compound, symmetry, system, theory, result
tetragonal IrAuSn4, #123, -, optB88-vdW, average DOS within approximately ±0.4 eV of the Fermi level 0.460 states/eV per atom
Cu4SnPbTe6, Cm, -, DFT (LDA), average DOS within approximately ±0.4 eV of the Fermi level 0.384 states/eV per atom
monoclinic LaYSeS, #8, -, r2SCAN+SOC, average DOS within approximately ±0.4 eV of the Fermi level 0.443 states/eV per atom
orthorhombic Ti5Al, #65, -, DFT (LDA), average DOS within approximately ±0.4 eV of the Fermi level 1.315 states/eV per atom
orthorhombic Ba6SrCa2Zn3, #35, -, mBEEF, average DOS within approximately ±0.4 eV of the Fermi level 1.139 states/eV per atom
tetragonal Hf3ZrGe4Sb4, #107, at 1 GPa, HISS, average DOS within approximately ±0.4 eV of the Fermi level 0.259 states/eV per atom
orthorhombic TaNb2Au6In3, #65, -, DFT-PBEsol, average DOS within approximately ±0.4 eV of the Fermi level 0.449 states/eV per atom
orthorhombic Hf3SeS2, #63, -, DFT (r2SCAN), average DOS within approximately ±0.4 eV of the Fermi level 0.298 states/eV per atom; highest phonon frequency at q = 0 for the cell used in the calculation 327.6 cm^-1; mixing enthalpy with respect to P63/mmc HfSe and P63/mmc HfS 17.48 meV/atom
Rh, Fm-3m, -, mBEEF, average DOS within approximately ±0.4 eV of the Fermi level 1.234 states/eV per atom
tetragonal NbWRu6Si4, #139, -, hybrid DFT (HSE06), average DOS within approximately ±0.4 eV of the Fermi level 0.346 states/eV per atom
rhombohedral TiNbCuAl3, #160, -, rev-vdW-DF2, average DOS within approximately ±0.4 eV of the Fermi level 0.674 states/eV per atom
W2Ni, I4/mcm, -, DFT (r2SCAN), average DOS within approximately ±0.4 eV of the Fermi level 0.881 states/eV per atom